Computed values

Within HSE06, aluminum at the zinc position in ordered Cd0.5Zn0.5Se (space group P-4m2) is found to have a (+/0) thermodynamic transition level above the valence band edge of 1.82 eV and a (+/0) thermodynamic transition level below the conduction band edge of 0.02 eV.
Nitrogen at the oxygen position in Ruddlesden-Popper Al2La2SrO7 (crystallographic site 4e, x/a = 0, y/b = 0, z/c = 0.3) was studied in r²SCAN with HSE06 band edges (remark: further charges may be stable), where its (3+/0) thermodynamic transition level above the valence band edge equals 1.02 eV, its (3+/0) thermodynamic transition level below the conduction band edge equals 3.35 eV, its (0/-) thermodynamic transition level above the valence band edge equals 1.89 eV and its (0/-) thermodynamic transition level below the conduction band edge equals 2.48 eV.
The praseodymium self-interstitial in PrOBr (space group P4/nmm) was studied in HSE06 (remark: 4f levels left out), where its (0/-) thermodynamic transition level above the valence band edge equals 4.75 eV, its (0/-) thermodynamic transition level below the conduction band edge equals 0.78 eV, its (-/2-) thermodynamic transition level above the valence band edge equals 5.35 eV and its (-/2-) thermodynamic transition level below the conduction band edge equals 0.18 eV.
Within DD-RSH-CAM, the silver vacancy in Ag2NO3Br (space group Pnma) (Wyckoff 4c, x = 0.26, y = 0.25, z = 0.97) (remark: further charges may be stable; By its imaginary polar vibration the perfect crystal would distort at 0 K, and these numbers are for the undistorted form) is found to have a (0/-) thermodynamic transition level above the valence band edge of 1.00 eV and a (0/-) thermodynamic transition level below the conduction band edge of 3.66 eV.
The hafnium self-interstitial in Hf2MgO5 (space group Cmcm) was studied in HSE06 (remark: further charges may be stable), where its (4+/3+) thermodynamic transition level above the valence band edge equals 4.45 eV, its (4+/3+) thermodynamic transition level below the conduction band edge equals 2.01 eV, its (3+/2+) thermodynamic transition level above the valence band edge equals 4.50 eV, its (3+/2+) thermodynamic transition level below the conduction band edge equals 1.95 eV, its (2+/+) thermodynamic transition level above the valence band edge equals 5.01 eV and its (2+/+) thermodynamic transition level below the conduction band edge equals 1.44 eV.
Within HSE06, nickel at the germanium position in CdGeAsP (space group Cc) is found to have a (-/2-) thermodynamic transition level above the valence band edge of 0.58 eV and a (-/2-) thermodynamic transition level below the conduction band edge of 0.45 eV.
Interstitial Cr in ceria (CeO2) (space group Fm-3m) was studied in HSE06, where its (5+/4+) thermodynamic transition level above the valence band edge equals 0.45 eV, its (5+/4+) thermodynamic transition level below the conduction band edge equals 3.07 eV, its (4+/3+) thermodynamic transition level above the valence band edge equals 1.49 eV, its (4+/3+) thermodynamic transition level below the conduction band edge equals 2.02 eV, its (3+/2+) thermodynamic transition level above the valence band edge equals 2.96 eV and its (3+/2+) thermodynamic transition level below the conduction band edge equals 0.55 eV.
Silicon at the arsenic position in MgAs4 (space group P41212) (at (0.07, 0.68, 0.8) on the 8b Wyckoff position) was studied in DD-RSH-CAM, where its (+/0) thermodynamic transition level above the valence band edge equals 0.30 eV, its (+/0) thermodynamic transition level below the conduction band edge equals 1.17 eV, its (0/-) thermodynamic transition level above the valence band edge equals 0.38 eV and its (0/-) thermodynamic transition level below the conduction band edge equals 1.09 eV.
Mg on La's site in BaLa2PdO5 (space group P4/mbm) was studied in r²SCAN with HSE06 band edges (remark: further charges may be stable), where its (0/-) thermodynamic transition level above the valence band edge equals 0.67 eV and its (0/-) thermodynamic transition level below the conduction band edge equals 3.60 eV.
Within r²SCAN with HSE06 band edges, lithium at the calcium position in K2NiF4-type Ca2GeO4 is found to have a (0/-) thermodynamic transition level above the valence band edge of 1.05 eV and a (0/-) thermodynamic transition level below the conduction band edge of 4.03 eV.
Mg on Y's site in YBiO4 (space group P2/c) was studied in HSE06 (remark: further charges may be stable), where its (3+/-) thermodynamic transition level above the valence band edge equals 1.08 eV and its (3+/-) thermodynamic transition level below the conduction band edge equals 1.08 eV.
Interstitial Mg in BaMg2P2 (space group P-3m1) was studied in HSE06 (remark: further charges may be stable), where its (2+/+) thermodynamic transition level above the valence band edge equals 1.68 eV, its (2+/+) thermodynamic transition level below the conduction band edge equals 0.11 eV, its (+/0) thermodynamic transition level above the valence band edge equals 1.76 eV and its (+/0) thermodynamic transition level below the conduction band edge equals 0.03 eV.
The calcium vacancy in Mg2Ca2GeSi (space group P4mm) (site 1a: 0 0 0) was studied in r²SCAN with HSE06 band edges, where its (0/-) thermodynamic transition level above the valence band edge equals 0.01 eV, its (0/-) thermodynamic transition level below the conduction band edge equals 0.48 eV, its (-/2-) thermodynamic transition level above the valence band edge equals 0.04 eV and its (-/2-) thermodynamic transition level below the conduction band edge equals 0.45 eV.
Within HSE06, a tungsten-on-bismuth antisite in Aurivillius-phase W2Bi2O9 (space group Pbcn) is found to have a (3+/2+) thermodynamic transition level above the valence band edge of 2.60 eV and a (3+/2+) thermodynamic transition level below the conduction band edge of 0.97 eV.
Fluorine at the oxygen position in scheelite-type MoSrO4 was studied in HSE06, where its (+/0) thermodynamic transition level above the valence band edge equals 3.65 eV and its (+/0) thermodynamic transition level below the conduction band edge equals 1.59 eV.
Within r²SCAN with HSE06 band edges, the gallium vacancy in Ga2Y4O9 (space group P21/c) (crystallographic site 4e, x/a = 0.09, y/b = 0.67, z/c = 0.39) (remark: further charges may be stable) is found to have a (3+/2+) thermodynamic transition level above the valence band edge of 0.91 eV, a (3+/2+) thermodynamic transition level below the conduction band edge of 4.43 eV, a (2+/+) thermodynamic transition level above the valence band edge of 0.95 eV, a (2+/+) thermodynamic transition level below the conduction band edge of 4.39 eV, a (+/0) thermodynamic transition level above the valence band edge of 1.66 eV and a (+/0) thermodynamic transition level below the conduction band edge of 3.68 eV.
Fluorine at the oxygen position in Ruddlesden-Popper TiSr2O4 (crystallographic site 4e, x/a = 0, y/b = 0, z/c = 0.16) was studied in HSE06, where its (+/0) thermodynamic transition level above the valence band edge equals 3.52 eV and its (+/0) thermodynamic transition level below the conduction band edge equals 0.00 eV.
The fluorine self-interstitial in ZnAgNaF4 (space group Imma) was studied in r²SCAN with HSE06 band edges (remark: Its formation energy is below zero at every Fermi level, so either the crystal takes up this defect in bulk, or a competing phase that would limit it isn't listed), where its (0/-) thermodynamic transition level above the valence band edge equals 2.62 eV and its (0/-) thermodynamic transition level below the conduction band edge equals 1.16 eV.
Within HSE06, O on P's site in Li3P7 (space group P212121) (site 4a at 0.03 0.93 0.23) (remark: further charges may be stable) is found to have a (+/-) thermodynamic transition level above the valence band edge of 1.02 eV and a (+/-) thermodynamic transition level below the conduction band edge of 1.51 eV.
Germanium at the boron position in takedaite (Ca3B2O6) was studied in HSE06, where its (+/0) thermodynamic transition level above the valence band edge equals 2.56 eV, its (+/0) thermodynamic transition level below the conduction band edge equals 4.20 eV, its (0/-) thermodynamic transition level above the valence band edge equals 3.21 eV and its (0/-) thermodynamic transition level below the conduction band edge equals 3.54 eV.
Within r²SCAN+rVV10 with HSE06 band edges, the bismuth vacancy in Bi2Ba4O (space group I4mm) (site 2a: 0 0 0.53) is found to have a (2+/+) thermodynamic transition level above the valence band edge of 0.62 eV, a (2+/+) thermodynamic transition level below the conduction band edge of 0.45 eV and a (+/0) thermodynamic transition level below the conduction band edge of 0.01 eV.
Within r²SCAN with HSE06 band edges, the copper vacancy in wurtzite-stannite ZnCu2SiSe4 is found to have a (0/-) thermodynamic transition level above the valence band edge of 0.07 eV and a (0/-) thermodynamic transition level below the conduction band edge of 1.60 eV.
Carbon at the antimony position in AlGaInSb3 (space group Imm2) (at (0, 0.5, 0.59) on the 2b Wyckoff position) was studied in DD-RSH-CAM, where its (0/-) thermodynamic transition level above the valence band edge equals 0.02 eV and its (0/-) thermodynamic transition level below the conduction band edge equals 1.02 eV.
Within DD-RSH-CAM, the oxygen vacancy in InSbO4 (space group P21/c) (crystallographic site 4e, x/a = 0.17, y/b = 0.17, z/c = 0.37) (remark: further charges may be stable) is found to have a (2+/0) thermodynamic transition level above the valence band edge of 3.06 eV and a (2+/0) thermodynamic transition level below the conduction band edge of 0.96 eV.
Within HSE06, F on S's site in MgIn2S4 (space group Fd-3m) (remark: further charges may be stable) is found to have a (+/0) thermodynamic transition level above the valence band edge of 2.70 eV and a (+/0) thermodynamic transition level below the conduction band edge of 0.05 eV.
Interstitial Ge in Sr3GeO5 (space group P4/ncc) was studied in r²SCAN with HSE06 band edges (remark: further charges may be stable), where its (4+/2+) thermodynamic transition level above the valence band edge equals 1.37 eV, its (4+/2+) thermodynamic transition level below the conduction band edge equals 3.25 eV, its (2+/0) thermodynamic transition level above the valence band edge equals 2.76 eV, its (2+/0) thermodynamic transition level below the conduction band edge equals 1.87 eV, its (0/-) thermodynamic transition level above the valence band edge equals 3.92 eV and its (0/-) thermodynamic transition level below the conduction band edge equals 0.70 eV.
Interstitial H in thortveitite (Sc2Si2O7) (space group C2/m) was studied in HSE06, where its (+/-) thermodynamic transition level above the valence band edge equals 4.62 eV and its (+/-) thermodynamic transition level below the conduction band edge equals 1.77 eV.
Within r²SCAN with HSE06 band edges, lithium at the strontium position in GaSr3N3 (space group P63/m) is found to have a (0/-) thermodynamic transition level above the valence band edge of 0.60 eV and a (0/-) thermodynamic transition level below the conduction band edge of 0.83 eV.
The fluorine vacancy in ZrCs2F6 (space group P-3m1) was studied in DD-RSH-CAM, where its (+/0) thermodynamic transition level above the valence band edge equals 10.03 eV, its (+/0) thermodynamic transition level below the conduction band edge equals 3.27 eV, its (0/-) thermodynamic transition level above the valence band edge equals 11.72 eV and its (0/-) thermodynamic transition level below the conduction band edge equals 1.58 eV.
Within DD-RSH-CAM, the lithium self-interstitial in Na3As-type Li3P is found to have a (+/0) thermodynamic transition level above the valence band edge of 1.65 eV and a (+/0) thermodynamic transition level below the conduction band edge of 0.04 eV.
A niobium-on-palladium antisite in Pd3Nb2Se8 (space group Pbam) (4g site at (0.14, 0.28, 0)) was studied in r²SCAN with HSE06 band edges, where its (2+/+) thermodynamic transition level above the valence band edge equals 0.08 eV, its (2+/+) thermodynamic transition level below the conduction band edge equals 0.93 eV, its (+/0) thermodynamic transition level above the valence band edge equals 0.91 eV and its (+/0) thermodynamic transition level below the conduction band edge equals 0.10 eV.
Chlorine at the selenium position in RhPSe (space group P213) was studied in r²SCAN with HSE06 band edges (remark: further charges may be stable), where its (+/0) thermodynamic transition level above the valence band edge equals 1.65 eV and its (+/0) thermodynamic transition level below the conduction band edge equals 0.20 eV.